First-principles data

Q: What does rev-vdW-DF2 give for the reaction MoCp(CO)* → Mo(CO)* + (Cp)* on Mo(110) (remark: this method missed its lab check; close to its periodic image, so may depend on the cell's size)?
A: The forward activation barrier from the adsorbed reactant is 0.97 eV.